{"formula": "Ru(0001)-(2×2) with 0.25 ML of O in hcp sites", "case": "surface Ru atom (bonded to H and 9 Ru; 1.2 Å below the adsorbate-free surface's top heavy atom; one of 2 alike) beside reacted SiH3Cl (split into ClHSi (on O and Ru) and 2 × H (on Ru)), adsorption density 0.99 nm⁻²", "xc": "PBEsol ΔSCF on r2SCAN+rVV10 geometries", "remark": "its lab check passed, but had no case like this; other products may be lower", "Ru 3d5/2 core-level binding energy (CLBE, Fermi-level reference, aligned to one measured peak) [eV]": 279.57, "ΔEB(Ru 3d5/2) relative to the substrate line [eV]": -0.42}